Compound & Symmetry & System & Functional & Remark & Result \\
\hline
a-Al₂O₃ (7.2 F/nm²) & - & surface Al atom (bonded to F and 4 O, and to As of the adsorbate; 1.8 Å below the adsorbate-free surface's top heavy atom) beside intact adsorbed AsH3, 0.90 nm⁻² coverage & r2SCAN ΔSCF on r2SCAN+rVV10 geometries & its lab check passed, but had no case like this; one small patch, and a learned potential made the glass; the surface is metastable, as it has a lower form & core-level Al 2p3/2 binding-energy shift (relative to the substrate's own line) 0.55 eV; initial-state part of the Al 2p3/2 shift (relative to the substrate's own line) 0.61 eV; final-state (screening) part of the Al 2p3/2 shift (relative to the substrate's own line) -0.06 eV \\
gas-phase reaction Hf(CH3O)3Cp + SiH(OSiH3)3 → Hf(Si(OSiH3)3)(CH3O)3 + CpH & - & second reactant: a molecular model of a hydride; surface modeled: silica & ωB97M-V//ωB97X-D3(BJ) & not checked against measurements & reaction enthalpy at 298 K 179.3 kJ/mol; Gibbs energy of reaction at 100 °C and 1 bar 177.0 kJ/mol; Gibbs energy of reaction at 200 °C and 1 bar 176.6 kJ/mol; Gibbs energy of reaction at 300 °C and 1 bar 176.3 kJ/mol; Gibbs energy of reaction at 400 °C and 1 bar 176.0 kJ/mol \\
β-Ga₂O₃ film (C2/m phase, (100) orientation, free-standing, 6 cation layers) & - & indexed on a 12.2 × 3.0 × 5.8 Å cell, 2×1 cell, bare, doped with 1 Sn for Ga and 1 N for O per 35 Å² cell, dopants in the second cation layer & one-shot HSE06 on r2SCAN+rVV10 orbitals and geometries & not checked against measurements & solution energy (taking up rutile SnO2 and NH3 and giving off β-Ga2O3 and H2O) 1.526 eV per Sn \\
InSb (F-43m) at a substitutional N doping level of 4.5×10²⁰ cm⁻³ (Sb-site dopant fraction x = 3.12%) & - & neutral dopants in a periodic supercell, lattice constants fixed at the undoped r2SCAN+rVV10 values, without SOC & DFT (r2SCAN) & not checked against measurements; the doped cell's gap is inverted; the doped cell is a semimetal & calculated gap between the doped cell's filled and empty bands (at the sampled k-points) 0.000 eV \\
the reaction chd* → cyclo[CH2CHCHCHCHCH]* + H* on Ir(111) precovered with 1.9 (EtCp) per nm² & - & 1.61 nm² cell, chd: 1,3-cyclohexadiene & harmonic transition-state theory on RPBE//rev-vdW-DF2 & may be too fast, as any rise to the separated fragments isn't counted & log10 of the forward rate constant in s⁻¹ (200 °C) 7.5; log10 of the forward rate constant in s⁻¹ (300 °C) 8.4; log10 of the forward rate constant in s⁻¹ (400 °C) 9.1 \\
diamond-cubic germanium & - & substitutional W, at the measured lattice, charge -1, spin 1/2, about D2d symmetry, nucleus: Ge with 1 W at 2.45 Å and 3 Ge at 2.45 to 2.46 Å, 2.45 Å from the atom with the most spin, mean of 4 alike & r2SCAN on HSE06 geometries & the isotropic part lacks core polarization & isotropic ⁷³Ge hyperfine coupling a 14.3 MHz; axial ⁷³Ge hyperfine coupling b (A∥ = a + 2b) 0.24 MHz \\
Bi monomer at a close-packed step on W(110) & - & - & RPBE & - & energy at the step's foot relative to the terrace -0.233 eV \\
reaction Si3H8* → SiH3SiH2* + SiH3* on Si-terminated CoSi2(111) precovered with 2.7 Me-amd per nm² & - & 1.49 nm² cell, Me-amd: N,N'-dimethylacetamidinate & harmonic transition-state theory on optB88-vdW//rev-vdW-DF2 & the same calculation in rev-vdW-DF2 missed its lab check on clean surfaces' barriers; the layer rearranges into a higher form than its reference, and a lower one may exist; the layer has a lower arrangement that the search missed; the barrier may be too high, as the path starts above the reactants' lowest state & log10 of the backward rate constant in s⁻¹ (300 °C, per site at unit coverages) -8.8 \\
low-density amorphous InGaZnO₄ (5.24 g/cm³) & - & Zn atom (neighbours O at 1.84, 1.90, 2.04 and 2.16 Å; nearest metal In at 3.00 Å; 3.02 Å from the defect) at interstitial H (charge +1; as a hydroxyl; nearest metals Zn at 2.5 Å, In at 2.7 Å, Zn at 3.0 Å, Zn at 3.1 Å and Ga at 3.4 Å) & DFT (r2SCAN) & such values missed their lab check; a learned potential made the glass; includes a lasting rearrangement of the glass & quadrupole coupling C_Q of ⁶⁷Zn 34.8 MHz; field-gradient asymmetry η 0.59 \\
HfZrO₄ (hafnium zirconate) & Pc & Hf-site La complexed with Hf-site Y, polar orthorhombic phase, Hf and Zr in alternate (001) planes, charge 0, atom: Zr with 7 O at 2.04 to 2.51 Å, 3.7 Å from the defect & HSE06 ΔSCF on r2SCAN geometries & such values missed their lab check, which had only other elements & core-level Zr 3d binding-energy shift (relative to the perfect crystal) 0.33 eV \\
clean gold (111) surface & - & ordered monolayer of the phosphonic acid C11H26NO3P (R-PO(OH)2 → RPO3H* + ½ H2, R = 11-aminoundecyl), molecular coverage 3.92 nm⁻², 2 per periodic cell & optB88-vdW on rev-vdW-DF2 geometries & this kind of calculation missed its lab check; such changes were mostly too negative; noisy by about 0.05 eV; without the herringbone reconstruction & change in work function on coating -1.75 eV \\
solid Fe(C14H16) (C14H16 has SMILES CC(CCc1ccc[cH-]1)c1ccc[cH-]1) & - & molecular crystal, SG P21/c, 4 f.u./primitive cell & rev-vdW-DF2 & this method missed its lab check on differences between like compounds; probably too high, as the crystal has no thermal expansion or disorder & sublimation entropy at 298 K and 1 bar 209 J/(mol K) \\